crystal, space group, system, method, result, experiment
Ga₂GeSe₄, P2₁, -, hybrid DFT (HSE06), calculated Eg^dir 2.28 eV, -
Ni6IrO8, Fm-3m, -, DFT (r2SCAN), V/N 9.8 Å³ per atom, -
Hf₃La₂O₉, C2/c, -, DFT (r2SCAN), theoretical density 7.86 g/cc; formation energy with respect to competing phases 45 meV atom⁻¹; cohesive energy (E_coh) 7.54 eV atom⁻¹, -
Ge2TeSe, Pmc21, (010) surface, r²SCAN+rVV10, specific surface energy 0.31 J m-2, -
SiB6CP6, R3m, -, "r²SCAN+rVV10, Reuss's bound at 300 K", Reuss bulk modulus KR at 300 K (r2SCAN) 171.4 GPa, -
BaRuGa3, Pm-3m, -, DFT (r2SCAN), compression modulus 82 GPa, -
Al₂BeSi₃₄C₃₆, Cm, -, DFT (r2SCAN), compression modulus 221 GPa, -
TlGaO3, Pna21, -, hybrid DFT (HSE06), V/N 13.2 Å³ per atom, -
cesium aluminum tungstate (CsAlW₂O₈), P3̄m1, -, DFT (r2SCAN), calculated Eg^dir 5.21 eV, -
TbNi2Sb2, P4/nmm, -, DFT (r2SCAN), formation enthalpy -0.62 eV atom⁻¹, -
ScSF, P4₂/mmc, (102) facet, DFT (r2SCAN), specific surface energy 0.84 J m-2, -
Al₂MgAs₂Te, Cmc2₁, carriers: holes, "HSE06 with spin-orbit coupling where it matters, averaged at 300 K, over all directions", average hole effective mass (HSE06) 0.59 m0, -
HgMg₃Te₄, I4̄2m, "Va_Te× center, Te-rich regime", r²SCAN+rVV10, E_f 2.61 eV, -
titanium dioxide(B), -, -, r²SCAN+U, average surface energy of the equilibrium crystal shape 0.81 J m-2; Wulff area fraction of the main facet family 36 %; Wulff shape flatness 1.12; elongation ratio of the Wulff shape 1.36; Wulff shape sphericity Ψ 0.86; nanoparticle formation energy (size 5 nm) -3.211 eV atom⁻¹, "TiO2 (rutile, P42/mnm): mean surface energy 2.2 J/m² (calorimetry)"
cubic dysprosium oxide, -, -, "a search for hops corrected in HSE06 (with a learned potential, which alone relaxed some or all structures)", energy barrier for interstitial hydrogen migration in three dimensions with the HSE06 hybrid functional 0.68 eV, -
TaTlF₆, R3̄m, -, DFT (r2SCAN), compression modulus 21 GPa, -
Ta₇PbO₁₉, C2, -, DFT (r2SCAN), V/N 12.6 Å³ per atom, -
Zr₁₅AuBi₁₆O₅₆, P1, -, DFT (r2SCAN), V/N 14.8 Å³ per atom, -
Hg₄P₂Se₃, P222₁, -, DFT (r2SCAN), magnetization M 0.00 μB/atom, -
BaZn2(AsO4)2, C2/c, -, DFT (r2SCAN), shear modulus G 19 GPa; E-modulus 50 GPa, -
Sc3As2Se, Immm, -, DFT (PBEsol), magnetization M 0.00 μB/atom, -
Ir₂PtO₆, P4₂/mnm, -, DFT (r2SCAN), theoretical density 11.61 g/cc; formation energy with respect to competing phases 19 meV atom⁻¹; cohesive energy (E_coh) 4.93 eV atom⁻¹; DOS at the Fermi level 0.31 per eV per atom, -
tungsten digermanide (WGe₂), Pnma, -, DFT (r2SCAN), formation enthalpy 0.07 eV atom⁻¹, -
ScNa₃Cl₆, P1, -, r²SCAN+rVV10, shear modulus G 10 GPa; E-modulus 25 GPa, -